Simulation summary

otherwise bare InP(110), reaction AsHC(CH3)3* → AsH* + H* + CH2C(CH3)2(g) (β-hydride elimination; the group's β H atom goes to a surface P atom that is bonded to its site) at two bonded surface atoms (In-AsHC(CH3)3 and P-H), 1.47 nm² cell
functional: r²SCAN+rVV10
Bader charge of the reacting P atom at the transition state: -0.80 e
Bader charge of the reacting As atom at the transition state: -0.23 e
Bader charge of the reacting H atom at the transition state: 0.14 e